Computed values

Ba3Ta2O8 in R-3m, rhombohedral was studied in DFT-PBEsol, where its K0 equals 75 GPa. Within GFN1-xTB (tight binding), AlB4N5 in I-4m2, tetragonal is found to have a K0 of 297 GPa. Within PET-OMat-S+D3(BJ) (machine-learned potential), Al4Ga4P3As4Sb in Pm, monoclinic is found to have a K0 of 71 GPa. NbTi5C3N3 in P4mm, tetragonal was studied in PET-MAD-S 1.6 (machine-learned potential), where its K0 equals 260 GPa.